Calculated properties

ferroelectric LiTaO₃, Mn at the Ta position (Mn_Ta) / r2SCAN with HSE06 band edges (remark: such peaks were too low in GaN; this method missed its lab check on levels) / free-to-bound emission peak (radiative hole capture, initial q = -2): 2.24 eV
bare amorphous HfO2, etch step SOCl2(g) → Cl (on 1 Hf) + SOCl (on 1 Hf and 1 O), with the surface's O-Hf formed, and Hf-O parted (SOCl2 breaking its S-Cl bond), 1.19 nm² cell / r2SCAN+rVV10 (remark: not checked against measurements; one patch of a glass that a learned potential made) / adsorption energy before reaction (negative if bound): -1.41 eV / ΔE_rxn (separated reactants → product): -2.88 eV
wurtzite GaN, Na in an interstitial position (Naᵢ), defect charge +1, conc. 1E20 cm-3, w/o free-carrier scattering, directional avg. / r2SCAN + T-matrix and Boltzmann transport (remark: this method missed its lab check on dopants that give free carriers; the defect's scattering is probably a little low) / lattice thermal conductivity at 300 K with defect scattering from force-constant changes only (defect mass neglected): 146 W/m-K
[La(C₃H₂O₄)₂(H₂O)₇]- in aqueous media, tricapped trigonal prismatic, singlet, ligand bound by 2 carboxyl O; ligand, in any protonation state: malonate / ωB97M-V/SMD//B3LYP-D4 with no outer waters / Wiberg bond order, La–carboxyl O (minimum): 0.31 / maximum bond order (Wiberg) between La and a coordinated carboxyl O: 0.33 / lowest La–OH2 Wiberg bond index: 0.21 / maximum lanthanum–water bond order (Wiberg): 0.25
a bilayer of PtSSe (S-Pt-Se from the bottom) on PtS2 in AbC BaC stacking, sites lettered from the bottom, anions in capitals, strained to a common lattice / rev-vdW-DF2 (remark: not checked against measurements) / valence-band maximum (VBM) vs. vacuum above the slab: -5.272 eV / CBM energy referenced to the top-surface vacuum level: -4.465 eV
rock salt GaN with Ca on 25% of the cation sites and Nb on 12.5% of the cation sites, stress-free, one quasi-random Ga30Ca12Nb6N48 cell / PBEsol (remark: the same calculation in r2SCAN+rVV10 missed its lab check) / energy referenced to the wurtzite polymorph: 256.3 meV per formula unit
CH₂CHC* → CHCHC* + H* step on the (101) face of Al/Cu-terminated θ-CuAl₂ / RPBE//rev-vdW-DF2 (remark: not checked against measurements) / ΔrE for separately adsorbed species: 0.26 eV
low-density amorphous InGaZnO₄ (5.53 g/cm³), O atom (neighbours Ga at 1.81 Å (which has 4 O), In at 2.11 Å (6 O), In at 2.34 Å (5 O); 3.36 Å from the defect) at an O vacancy (charge +2; the missing O was bonded to 1 Ga and 2 Zn; nearest metals Zn at 2.3 Å, Ga at 2.3 Å, Ga at 3.0 Å, Zn at 3.2 Å and Ga at 3.8 Å), broadening of 1 eV, energy axis shifted so the ZnO peak matches experiment / LAK with a full core hole on r2SCAN geometries (remark: not checked against measurements; a learned potential made the glass; includes a lasting rearrangement of the glass) / peak absorption cross section at the oxygen K edge (1st peak out of 3): 1.15 Mb / absolute height of the 2nd of 3 peaks in the oxygen K-edge absorption spectrum: 0.63 Mb / peak absorption cross section σ_peak at the oxygen K edge (3rd peak out of 3): 0.41 Mb